First-principles data

crystal & case & method & remark & result \\
\hline
the gas-phase ligand exchange AlH(CH3)2 + SiCl4 → AlH(CH3)Cl + SiCl3CH3 & - & CCSD(T)//ωB97X-D3(BJ) & not checked against measurements & enthalpy barrier at 298 K with respect to the free reactants on the singlet potential energy surface 83.7 kJ/mol \\
gas-phase reaction W(OEt)6 + NH3 → W(NH2)(OEt)5 + EtOH & - & PBE0-D3(BJ) & not checked against measurements; the barrier from the reactants' complex may be much higher & Δ‡H (one step, 298 K, from separated reactants) 101.4 kJ/mol; entropy of activation at 298 K and 1 bar (elementary step, from separated reactants) -173 J/(mol K) \\
gas-phase reaction HfCpCl3 + SiH(OSiH3)3 → HfHCpCl2 + SiCl(OSiH3)3 & second reactant: a molecular model of a hydride; surface modeled: silica & PW6B95-D3(BJ)//ωB97X-D3(BJ) & not checked against measurements; the saddle lies below the separated products; another of the model's groups binds in the highest saddle, which may lie too low & enthalpy barrier at 298 K with respect to the free reactants on the singlet potential energy surface 49.9 kJ/mol \\
the gas-phase reaction PH2(OEt) → PH2(OH) + C2H4 & - & ωB97M(2)//PBE0-D3(BJ) & not checked against measurements & enthalpy of activation, ΔH‡, at T = 298 K for one step 265.3 kJ/mol \\
the gas-phase reaction Ga(vinyl)Cl2 → GaHCl2 + C2H2 & - & ωB97M(2)//PBE0-D3(BJ) & not checked against measurements & enthalpy of activation, ΔH‡, at T = 298 K for one step 253.6 kJ/mol \\
gas-phase reaction SEt2 → SHEt + C2H4 & - & CCSD(T)//PBE0-D3(BJ) & not checked against measurements & enthalpy of activation, ΔH‡, at T = 298 K for one step 274.5 kJ/mol \\
the gas-phase abstraction SiHCl3 + SiCl3 → SiHCl2 + SiCl4 & - & r2SCAN-D4//ωB97X-D3(BJ) & the same calculation in ωB97M-V missed its lab check on activation energies & enthalpy of the doublet transition state relative to the separated reactants at 298 K 55.3 kJ/mol \\
gas-phase reaction HfCp2Cl2 + SiH3NHSiH3 → Hf(N(SiH3)2)CpCl2 + CpH & second reactant: a molecular model of an imide bridge; surface modeled: silicon nitride & PW6B95-D3(BJ)//ωB97X-D3(BJ) & not checked against measurements & enthalpy barrier at 298 K with respect to the free reactants on the singlet potential energy surface 117.8 kJ/mol \\